First-principles data

According to EAM (force field), Co3Pd in R-3m (remark: without LO-TO splitting) has a highest phonon wavenumber at q = 0 (without LO–TO splitting) of 295 cm-1.

At the r2SCAN level, Ga6AlSb7 in Imm2 shows a volume per atom of 29 Å³ per atom.